With LDA (VWN), we obtain for W₅Al₄ (P3̄m1, No. 164) a mean density of states in a window of roughly ±0.2 eV centred on EF of 0.785 states/eV per atom.